Calculated properties

crystal & symmetry & system & functional & remark & result \\
\hline
Nb-V-W compound Nb₂VW & P4/mmm & neutral niobium vacancy, 32-atom cell, chemical potentials of the pure elements & HSE & not the ground state; doubtful: it includes the strain energy of another functional's geometry & defect formation energy 4.05 eV \\
GaAl2As3 & Pmn21 & (010) surface, 12.1 Å film & HISS & - & theoretical min. direct gap 2.435 eV \\